r2SCAN predicts that TiHfTe4 in P2/m has a DOS near EF (about ±0.2 eV) of 0.323 states/eV per atom. r2SCAN gives the (101) surface of Cu5Ag2 in I4/mmm (thickness t = 8.2 Å) a DOS near EF (about ±0.2 eV) of 0.291 states/eV per atom. HSE06 gives the (10-10) surface of HfOsAs in P-62m (5.6 Å film) a DOS near EF (about ±0.2 eV) of 0.408 states/eV per atom. HSE06 predicts that the (100) surface of Rh2Si in Pnma (thickness t = 10.7 Å) has a DOS near EF (about ±0.2 eV) of 0.508 states/eV per atom.